Simulation summary

a mean-field microkinetic model on optB88-vdW//rev-vdW-DF2 (worse than guessing on published processes) gives thermal ALD growth of Mo on the Mo(110) surface by alternating pulses of (η5-C5H5)Mo(CO)2(NO) and H$_{2}$O (doses: 10 Pa for 2 s then 100 Pa for 10 s, with 5 s purges) (remark: this model missed its lab check; the model has no sink for the precursor's carbon, so any that stays limits growth; saturation is unsure, as dense layers rebuild the surface; no growth of Mo, with solid MoO2 favoured; that may be false, as this functional puts deposition too far uphill) a net Mo atom uptake per ALD cycle at 200 °C of 0.00 atoms/nm².
a mean-field microkinetic model on r²SCAN+rVV10//rev-vdW-DF2 (worse than guessing on published processes) predicts that thermal ALD of MoSi$_{2}$ with MoF$_{6}$ precursor followed by SiH$_{2}$I$_{2}$ co-reactant on MoSi$_{2}$(10$\bar{1}$1) (hexagonal phase, Si termination) (doses: 10 Pa for 2 s then 100 Pa for 10 s, with 5 s purges) (remark: this model missed its lab check; some by-products' volatility is assumed; saturation is unsure, as dense layers rebuild the surface; no growth of MoSi2; that may be false, as this functional puts deposition too far uphill) has a net Mo atom uptake per ALD cycle at 100 °C of 0.00 atoms/nm², a net Si atom uptake per ALD cycle at 100 °C of -0.012 atoms/nm², a net Mo atom uptake per ALD cycle at 300 °C of 0.00 atoms/nm² and a net Si atom uptake per ALD cycle at 300 °C of 0.00 atoms/nm².